Calculated properties

Q: What does r2SCAN molecular dynamics give for the recoil ejection of Ga from the surface of bare a-InGaZnO₄ (Ga sitting 1.28 Å below the top atom, 4-fold coordinated to substrate O, one run after a 14.85 eV kick straight out along the normal, lateral cell area 1.16 nm², 0 K) (remark: a learned potential made the glass)?
A: The rise of the Ga (at 77.22 fs) is 3.56 Å, the rise of the Ga (at 94.13 fs) is 4.08 Å, the rise of the Ga (at 109.13 fs) is 4.50 Å and the rise of the Ga (at 130.13 fs) is 5.02 Å.